Simulation summary

## β-Si$_3$N$_4$(0001) functionalized with 6.0 NH$_2$ and 6.0 NH per square nanometer, reaction N-Ta(NH2)2(NMe2)2* + NH3 → N-Ta(NH2)3(NMe2)* + HNMe2 (co-reactant's ligand exchange; following N-H* + Ta(NMe2)5 → N-Ta(NMe2)4* + HNMe2 and then N-Ta(NMe2)4* + NH3 → N-Ta(NH2)(NMe2)3* + HNMe2 and then N-Ta(NH2)(NMe2)3* + NH3 → N-Ta(NH2)2(NMe2)2* + HNMe2; the grafted Ta is bonded to one NH of the surface), calculated in a cell of 1.50 square nanometers
transition-state theory on HSE06-D3(BJ)//r²SCAN+rVV10 with a ωB97M-V cluster correction results
remark: r2SCAN+rVV10 missed its lab check on barriers
log10(r/s⁻¹) per free site from the gas at 1 Torr and 100 °C: -4.4
log10(r/s⁻¹) per free site from the gas at 1 Torr and 200 °C: -3.0
log10(r/s⁻¹) per free site from the gas at 1 Torr and 300 °C: -2.2
log10(r/s⁻¹) per free site from the gas at 1 Torr and 400 °C: -1.5
base-10 logarithm of the forward reaction rate constant (s⁻¹) from the adsorbed complex at 100 °C: 0.5
base-10 logarithm of the forward reaction rate constant (s⁻¹) from the adsorbed complex at 200 °C: 2.8

## clean (111) surface of rhodium, band of the symmetric C-H stretch of CH3 bonded to In (2 modes per cell) at the reacting site after the step InMe3 → InMe2* + Me*, cell covering 1.0 square nanometres
GGA-PBEsol results
remark: the product may have lower forms
average bond length for the stretching mode: 1.101 Å

## TiTaN2 (space group I41/amd), interstitial Be, an ordered alloy
PBEsol on r²SCAN geometries results
remark: not checked against measurements
Be defect formation energy (reference: elemental bulk Be): 3.97 eV

## product complex of the gas-phase silylation Co(EtCp)2 + SiH4 → Co(EtCp)(SiH3) + EtCpH, doublet; EtCpH: 1-ethylcyclopentadiene
PBE0-D3(BJ)//ωB97X-D3(BJ) results
remark: not checked against measurements
relative enthalpy at 298 K (vs. separated reactants): 33.6 kJ/mol